Computed values

low-density non-crystalline InGaZnO₄ (mass density 5.53 g/cm³), O atom (neighbours Ga at 1.84 Å (which has 5 O), In at 2.10 Å (5 O), In at 2.15 Å (6 O)), defect-free quenched configuration #2, spectral broadening 1 eV, measured ZnO peak used as the energy calibration standard | r2SCAN with a full core hole (remark: such values missed their lab check; a learned potential made the glass) | O K-edge XANES onset energy at σ = 0.25 Mb: 531.64 eV | centre of gravity of the oxygen K-edge X-ray absorption spectrum over 528–548 eV: 538.59 eV | energy position of peak 1 of 5 in the O K-edge X-ray absorption near-edge structure: 532.9 eV | photon energy of O K-edge absorption peak 2 of 5: 534.3 eV | O K-edge photoabsorption peak location (no. 3 of 5): 539.1 eV | 4th peak energy in O K-XANES (of 5 peaks): 543.4 eV